DFT results

Task: estimate the DFT (r2SCAN) result for monoclinic RbLuHfO4 [C2/m].
Answer: ρ 7.47 g/cm³, energy above the convex hull of competing phases 6 meV atom⁻¹ and atomisation energy per atom 6.61 eV atom⁻¹

Task: estimate the r2SCAN+rVV10 result for monoclinic ClOF [Cc].
Answer: ρ 2.34 g/cm³ and atomisation energy per atom 2.04 eV atom⁻¹